Simulation summary

Compound	System	Theory	Remark	Result
amorphous oxide of In and Zn in the atomic ratio 2:1	O atom (bonded to 3 In and 1 Zn at 1.91 to 2.34 Å), defect-free, quenched sample 1	DFT-r2SCAN	such values missed their lab check; a learned potential made the glass	nuclear quadrupole coupling constant C_Q of ¹⁷O 1.71 MHz; asymmetry parameter of the nuclear quadrupole interaction 0.85
amorphous InGaZnO4 (cooled at 270 K/ps)	O atom (bonded to 1 Ga and 3 Zn at 1.97 to 2.03 Å), defect-free, quenched sample 3	LAK on r²SCAN geometries	such values missed their lab check; a learned potential made the glass	nuclear quadrupole coupling constant C_Q of ¹⁷O -2.87 MHz
am-Ga$_2$O$_3$	O atom (bonded to 3 Ga; 2.45 Å from the defect) at an O vacancy (charge 0; the missing O was bonded to 4 Ga; nearest metals Ga at 1.5 Å, Ga at 1.8 Å, Ga at 2.3 Å, Ga at 2.3 Å and Ga at 3.4 Å)	HSE06 on r²SCAN geometries	such values missed their lab check; a learned potential made the glass	nuclear quadrupole coupling constant C_Q of ¹⁷O 4.46 MHz
amorphous oxide of In and Ga in the atomic ratio 1:5	O atom (bonded to 3 Ga at 1.87 to 1.98 Å) (the higher in coupling of 2 such), defect-free, quenched sample 1	LAK on r²SCAN geometries	such values missed their lab check; a learned potential made the glass	nuclear quadrupole coupling constant C_Q of ¹⁷O 6.77 MHz
amorphous mixed oxide of indium, gallium and zinc in the atomic proportions 1:2:1	O atom (neighbours Ga at 1.93 Å (which has 4 O), Ga at 2.02 Å (4 O), Zn at 2.07 Å (5 O), In at 2.30 Å (5 O); 2.9 Å from the defect) at an O vacancy (charge +2; the missing O was bonded to 2 Ga and 1 Zn; nearest metals Zn at 2.2 Å, Ga at 2.3 Å, Ga at 2.6 Å, Zn at 3.3 Å and Zn at 3.5 Å)	LAK on r²SCAN geometries	such values missed their lab check; a learned potential made the glass	nuclear quadrupole coupling constant C_Q of ¹⁷O 3.16 MHz; asymmetry parameter of the nuclear quadrupole interaction 0.48
amorphous mixed oxide of indium, gallium and zinc in the atomic proportions 3:1:2	O atom (bonded to 3 In and 1 Zn; 3.45 Å from the defect) at interstitial H (charge +1; as a hydroxyl; nearest metals In at 2.6 Å, In at 2.6 Å, In at 2.7 Å, In at 3.1 Å and In at 3.3 Å)	DFT-r2SCAN	such values missed their lab check; a learned potential made the glass	nuclear quadrupole coupling constant C_Q of ¹⁷O 0.66 MHz; asymmetry parameter of the nuclear quadrupole interaction 0.19
amorphous mixed oxide of indium, gallium and zinc in the atomic proportions 5:1:3	O atom (bonded to 4 In; 3.84 Å from the defect) at interstitial H (charge +1; as a hydroxyl; nearest metals In at 2.5 Å, In at 2.7 Å, Zn at 2.8 Å, In at 2.9 Å and In at 3.0 Å)	HSE06 on r²SCAN geometries	such values missed their lab check; a learned potential made the glass	nuclear quadrupole coupling constant C_Q of ¹⁷O 0.94 MHz
amorphous mixed oxide of indium, gallium and zinc in the atomic proportions 2:1:2	O atom (bonded to 2 In, 1 Ga and 1 Zn; 3.13 Å from the defect) at an O vacancy holding one H (charge -1; as H on metal; the missing O was bonded to 3 In and 1 Ga; nearest metals Ga at 1.6 Å, In at 2.2 Å, In at 2.4 Å, In at 2.5 Å and Ga at 3.4 Å)	HSE06 on r²SCAN geometries	such values missed their lab check; a learned potential made the glass; the structure isn't a minimum in HSE06; it may ionize in a larger cell; metals trap two of the electrons, and in HSE06 such forms are almost never as stable as charge +1	nuclear quadrupole coupling constant C_Q of ¹⁷O -2.80 MHz
amorphous oxide of In and Ga in the atomic ratio 2:1	O atom (bonded to 4 In at 2.13 to 2.24 Å), defect-free, quenched sample 1	r²SCAN with semicore states	such values missed their lab check; a learned potential made the glass	nuclear quadrupole coupling constant C_Q of ¹⁷O 2.78 MHz
amorphous mixed oxide of indium, gallium and zinc in the atomic proportions 2:2:1	O atom (bonded to 3 In at 2.04 to 2.07 Å), defect-free, quenched sample 2	LAK on r²SCAN geometries	such values missed their lab check; a learned potential made the glass	nuclear quadrupole coupling constant C_Q of ¹⁷O 3.70 MHz
amorphous In-Ga-Zn oxide (In:Ga:Zn = 3:1:1)	O atom (bonded to 1 In, 1 Ga and 2 Zn; 3.30 Å from the defect) at interstitial H (charge +1; as a hydroxyl; nearest metals In at 2.6 Å, Zn at 2.7 Å, In at 2.7 Å, Ga at 2.7 Å and In at 2.8 Å)	HSE06 on r²SCAN geometries	such values missed their lab check; a learned potential made the glass	nuclear quadrupole coupling constant C_Q of ¹⁷O 1.60 MHz
amorphous oxide of In and Ga in the atomic ratio 3:1	O atom (bonded to 2 In and 1 Ga; 3.20 Å from the defect) at an O vacancy (charge 0; the missing O was bonded to 1 In and 2 Ga; nearest metals Ga at 1.5 Å, In at 1.9 Å, Ga at 2.4 Å, Ga at 2.7 Å and Ga at 3.5 Å)	LAK on r²SCAN geometries	such values missed their lab check; a learned potential made the glass	nuclear quadrupole coupling constant C_Q of ¹⁷O -4.75 MHz
amorphous mixed oxide of indium, gallium and zinc in the atomic proportions 1:3:2	O atom (bonded to 2 Ga and 1 Zn at 1.83 to 2.00 Å), defect-free, quenched sample 2	HSE06 on r²SCAN geometries	such values missed their lab check; a learned potential made the glass	nuclear quadrupole coupling constant C_Q of ¹⁷O 5.53 MHz
amorphous In-Zn oxide (In:Zn = 1:1)	O atom (bonded to 1 In and 3 Zn; 2.74 Å from the defect) at interstitial H (charge -1; as H on metal; nearest metals Zn at 1.8 Å, In at 1.9 Å, Zn at 2.0 Å, Zn at 3.0 Å and In at 3.1 Å)	DFT-r2SCAN	such values missed their lab check; a learned potential made the glass; it may ionize in a larger cell; usually not the lowest form at this charge; the sign means little, as η is near 1	nuclear quadrupole coupling constant C_Q of ¹⁷O 2.34 MHz; asymmetry parameter of the nuclear quadrupole interaction 0.94
amorphous mixed oxide of indium, gallium and zinc in the atomic proportions 4:2:3	O atom (bonded to 3 In; 3.33 Å from the defect) at interstitial H (charge +1; as a hydroxyl; nearest metals Zn at 2.4 Å, Zn at 2.5 Å, Zn at 2.6 Å, In at 2.8 Å and In at 3.6 Å)	LAK on r²SCAN geometries	such values missed their lab check; a learned potential made the glass; includes a lasting rearrangement of the glass	nuclear quadrupole coupling constant C_Q of ¹⁷O 3.77 MHz
am-In$_2$O$_3$	O atom (bonded to 3 In at 2.05 to 2.12 Å), defect-free, quenched sample 2	HSE06 on r²SCAN geometries	such values missed their lab check; a learned potential made the glass	nuclear quadrupole coupling constant C_Q of ¹⁷O 5.51 MHz
amorphous mixed oxide of indium, gallium and zinc in the atomic proportions 1:1:2	O atom (bonded to 2 In and 1 Zn; 2.68 Å from the defect) at interstitial H (charge +1; as a hydroxyl; nearest metals Zn at 2.2 Å, Zn at 2.5 Å, Zn at 2.5 Å, In at 2.7 Å and Zn at 3.1 Å)	HSE06 on r²SCAN geometries	such values missed their lab check; a learned potential made the glass	nuclear quadrupole coupling constant C_Q of ¹⁷O 5.09 MHz
amorphous oxide of Ga and Zn in the atomic ratio 1:5	O atom (bonded to 2 Ga and 1 Zn; 3.62 Å from the defect) at an O vacancy (charge +2; the missing O was bonded to 1 Ga and 3 Zn; nearest metals Zn at 2.1 Å, Zn at 2.2 Å, Zn at 2.3 Å, Ga at 2.4 Å and Zn at 3.5 Å)	HSE06 on r²SCAN geometries	such values missed their lab check; a learned potential made the glass; includes a lasting rearrangement of the glass	nuclear quadrupole coupling constant C_Q of ¹⁷O 4.10 MHz
amorphous In-Ga-Zn oxide (In:Ga:Zn = 4:1:1)	O atom (bonded to 3 In; 2.96 Å from the defect) at interstitial H (charge +1; as a hydroxyl; nearest metals In at 2.4 Å, In at 2.6 Å, In at 2.7 Å, Zn at 2.7 Å and In at 3.1 Å)	LAK on r²SCAN geometries	such values missed their lab check; a learned potential made the glass	nuclear quadrupole coupling constant C_Q of ¹⁷O 4.42 MHz
amorphous In-Ga-Zn oxide (In:Ga:Zn = 10:1:1)	O atom (bonded to 3 In and 1 Ga; 3.68 Å from the defect) at an O vacancy (charge +2; the missing O was bonded to 2 In and 1 Ga; nearest metals In at 2.0 Å, In at 2.2 Å, Ga at 2.3 Å, In at 3.6 Å and Zn at 3.8 Å)	DFT-r2SCAN	such values missed their lab check; a learned potential made the glass; includes a lasting rearrangement of the glass	nuclear quadrupole coupling constant C_Q of ¹⁷O 2.30 MHz; asymmetry parameter of the nuclear quadrupole interaction 0.53
amorphous mixed oxide of indium, gallium and zinc in the atomic proportions 1:3:6	O atom (bonded to 1 Ga and 3 Zn at 1.92 to 2.04 Å), defect-free, quenched sample 1	HSE06 on r²SCAN geometries	such values missed their lab check; a learned potential made the glass	nuclear quadrupole coupling constant C_Q of ¹⁷O -2.58 MHz
amorphous In-Ga-Zn oxide (In:Ga:Zn = 2:1:1)	O atom (bonded to 1 In, 1 Ga and 1 Zn; 2.92 Å from the defect) at interstitial H (charge +1; as a hydroxyl; nearest metals Zn at 2.5 Å, In at 2.5 Å, In at 2.6 Å, Ga at 2.7 Å and In at 3.1 Å)	HSE06 on r²SCAN geometries	such values missed their lab check; a learned potential made the glass	nuclear quadrupole coupling constant C_Q of ¹⁷O 4.19 MHz
amorphous Ga-Zn oxide (Ga:Zn = 5:1)	O atom (bonded to 3 Ga and 1 Zn; 2.53 Å from the defect) at an O vacancy holding one H (charge +1; as H on metal; the missing O was bonded to 3 Ga; nearest metals Ga at 1.8 Å, Ga at 2.2 Å, Ga at 2.4 Å, Ga at 3.3 Å and Ga at 3.5 Å)	HSE06 on r²SCAN geometries	such values missed their lab check; a learned potential made the glass	nuclear quadrupole coupling constant C_Q of ¹⁷O 4.36 MHz
amorphous oxide of Ga and Zn in the atomic ratio 1:1	O atom (bonded to 2 Ga and 1 Zn at 1.84 to 1.98 Å), defect-free, quenched sample 1	DFT-r2SCAN	such values missed their lab check; a learned potential made the glass	nuclear quadrupole coupling constant C_Q of ¹⁷O 5.73 MHz; asymmetry parameter of the nuclear quadrupole interaction 0.52